slab model of the monoclinic HfO2 (110) surface (P21/c, free-standing, 8 cation layers), biaxial strain ε = +1.5%, bare surfaces by one-shot HSE06 on r²SCAN+rVV10 orbitals and geometries (remark: not checked against measurements; the k-mesh can miss a band edge) -> IP (average of both sides) 6.89 eV, electron affinity averaged over both surfaces 1.57 eV, computed band gap E_g (counting any surface states) 5.32 eV
a free-standing (001) film of 8 cation layers cut from monoclinic (P21/c) ZrO2, with 2 × (O replaced by 2 F) on each face per 27 Å² cell by one-shot HSE06 on r²SCAN+rVV10 orbitals and geometries (remark: not checked against measurements; the k-mesh can miss a band edge) -> IP (average of both sides) 10.14 eV, electron affinity averaged over both surfaces 4.72 eV, computed band gap E_g (counting any surface states) 5.42 eV
unsupported (100) nanosheet comprising 6 cationic layers of antipolar Pbca-Hf0.5Zr0.5O2, indexed with a = 10.0 Å, b = 5.2 Å, c = 5.1 Å, alternating Hf/Zr layers, coverage of 1 H2O per 27 Å² surface cell on each side by r²SCAN+rVV10 (remark: the same calculation in HSE06 missed its lab check; sensitive to the arrangement of H; the k-mesh can miss a band edge) -> ionization energy from the bulk VBM averaged over both surfaces 6.97 eV